compound, space group, functional, remark, highest-frequency Γ mode without LO–TO splitting [1/cm]
CsScO2, P63/mmc, HSE06, without LO-TO splitting, 584